Simulation summary

| compound | case | method | remark | result |
|---|---|---|---|---|
| wurtzite CoO(0001) with 5.7 bridging OH per nm² (a model of cobalt's native oxide) | reaction O-[C3H9Si]* + Hf(NMe2)4 → O-Hf(NMe2)3* + [C3H9Si]NMe2 (Hf(NMe2)4 = tetrakis(dimethylamido)hafnium) at a full inhibitor layer of (dimethylamino)trimethylsilane (bound by SiMe3(NMe2) + H* → SiC3H9* + C2H7N; 2.8 per nm²), less one molecule per cell,, 1.40 nm² cell | r2SCAN+rVV10 | - | reacting Si···N separation at the transition state 1.86 Å; reacting Hf···O separation at the transition state 2.04 Å; reacting Si···O separation at the transition state 2.22 Å; reacting Hf···N separation at the transition state 2.48 Å |
| a-HfO2 with a surface OH coverage of 6.7 per nm² | reaction O-[C5H10F3Si]* + Hf(NMe2)4 → O-Hf(NMe2)3* + [C5H10F3Si]NMe2 (Hf(NMe2)4 = tetrakis(dimethylamido)hafnium) at a full inhibitor layer of (dimethylamino)dimethyl(3,3,3-trifluoropropyl)silane (bound by SiMe2(C2H4CF3)(NMe2) + H* → SiC5H10F3* + C2H7N; 1.7 per nm²), 1.19 nm² periodic slab model | r2SCAN+rVV10 | an unconfirmed saddle; one patch of a glass that a learned potential made; other bonds change too | reacting Si···N separation at the transition state 2.36 Å; reacting Hf···O separation at the transition state 2.14 Å; reacting Si···O separation at the transition state 1.81 Å; reacting Hf···N separation at the transition state 2.15 Å |
| clean Mo(110) surface | reaction [C6H6N]* + Si(OH)(OtBu)3 → OH* + [C6H6N]Si(OtBu)3* (Si(OH)(OtBu)3 = tris(tert-butoxy)(hydroxy)silane) at a full inhibitor layer of aniline (bound by aniline → C6H6N* + ½ H2; 2.6 per nm²), 1.54 nm² periodic slab model | r2SCAN+rVV10 | - | reacting Si···N separation at the transition state 1.92 Å; reacting Si···O separation at the transition state 2.20 Å; reacting O···Mo separation at the transition state 2.29 Å |
| clean Ru(0001) surface | reaction Si(NCO)4 → Si(NCO)3* + NCO* at a full inhibitor layer of (dimethylamino)trimethylsilane (bound by SiMe3(NMe2) → SiC5H14N* + ½ H2; 1.9 per nm²), less one molecule per cell,, 1.57 nm² periodic slab model | r2SCAN+rVV10 | an unconfirmed saddle | reacting Si···N separation at the transition state 2.07 Å; reacting Si···Ru separation at the transition state 2.27 Å; reacting N···Ru separation at the transition state 2.05 Å |